r2SCAN+rVV10 with HSE06 band edges gives tetragonal ZrAl3(001) on a cubic FeSi(100) substrate (remark: this method failed a lab check: a barrier's change between two metals on one substrate) a barrier height ΦBn of 0.796 eV and a barrier height ΦBp of 0.660 eV.